Computed values

Calculations on ILi6O5P (#216) with r2SCAN+D4 yield an average electron effective mass of 0.52 m_e.

With r2SCAN-L, we obtain for GaMg5Pd (#123) a density of states N(E) averaged over approximately EF ± 0.2 eV of 0.327 states/eV per atom.

In experiments on unstrained ZnO (P63mc), the band gap is 3.2 eV (300 K). Calculations on rock-salt ZnO (Fm-3m) (-1.5% uniaxial strain along [001]) with LDA yield a computed energy gap of 1.09 eV.

Calculations on AsCaHZn (#166) with N12 yield an atomic volume of 17.2 Å^3/atom.